First-principles data

Within r2SCAN+rVV10, C10O10Mn2 in C2/c is found to have a mean distance from the Mn site to its 5 nearest neighbours of 1.826 Å.